DFT results

| crystal | symmetry | case | observed | theory | remark | result |
|---|---|---|---|---|---|---|
| BaSiC | F-43m | - | - | DFT (r2SCAN) | - | largest site-resolved magnetic moment 0.16 μB; net magnetization 0.08 T; magnitude of the spin polarization at the Fermi level 97 %; magnetic energy difference ΔE = E_other − E_FM (lowest-energy other order) 27 meV per magnetic atom |
| FeCo3Be4 | Im-3m | - | - | DFT (r2SCAN) | - | G 106 GPa; elastic modulus (E) 270 GPa |
| Ca2ThN2 | R-3m | - | - | r2SCAN+rVV10 | - | calculated density 5.38 g/cm3; energy relative to the most stable decomposition products 64 meV per atom; cohesive energy 5.37 eV atom⁻¹; electronic DOS g(E_F) 0.43 per eV per atom |
| La3BeTiS7 | P63 | - | - | r2SCAN+U | without LO-TO splitting | maximum zone-center phonon frequency (no LO-TO splitting) 542 cm⁻¹ |
| skutterudite rhodium triantimonide | - | - | bulk modulus 95 GPa (skutterudite, powder, 298 K, Birch fit below 10 GPa, B0' fixed at 6, high-pressure XRD) | DFT (r2SCAN) | - | B_0 97 GPa |
| Hf2SnO6 | Pbcn | - | - | DFT (r2SCAN) | - | heat of formation -3.1 eV atom⁻¹ |
| MgGeP2 | I-42d | (116) surface | - | DFT (r2SCAN) | may be polar | surface energy 0.9 J/m² |
| TiNiSb2 | P-3m1 | - | - | DFT (PBEsol) | - | B_0 115 GPa |